| formula | case | functional | remark | ΔE‡_elec(gas) contribution to ΔG‡ (25 °C) [kJ/mol] | ΔΔG‡_solv (continuum model, 25 °C) [kJ/mol] | ΔZPE term of the free-energy barrier ΔG‡ at 25 °C [kJ/mol] | thermal enthalpy contribution to ΔG‡ at 25 °C [kJ/mol] | entropic contribution (−TΔS‡) to the Gibbs free energy of activation at 25 °C [kJ/mol] |
|---|---|---|---|---|---|---|---|---|
| splitting of Si(OH)3–CH3 (a cluster mimicking low-k organosilica) at the Si–C bond by NH2O⁻ under aqueous conditions | 3 additional explicit water molecules, 1 M etchant, associative mechanism | ωB97M-V/SMD//B3LYP-D4 | this method missed its lab check; B3LYP-D4 and ωB97M-V disagree, so the saddle may be misplaced | 139.8 | 16.0 | -17.4 | 2.7 | -4.9 |